[DFT-r2SCAN] ZrGeO4 (space group No. 15): lattice constant a = 6.897 Å, b-axis lattice constant = 10.59 Å, c lattice constant = 4.877 Å
[DFT-r2SCAN] La2AlSi (space group Pmc21), Pb substituting for Si, 1 in 8: lattice constant a = 4.196 Å, b-axis lattice constant = 6.180 Å, c lattice constant = 8.669 Å, average distance from the dopant site to its 2 nearest neighbors = 2.831 Å, volume change per atom = 1.836 %